Computed values

Calculations on the (11-20) surface of CrN (P-6m2) (5.3 Å film) with GGA-PBEsol (remark: doubtful) yield an E_vac − EF of 4.63 eV.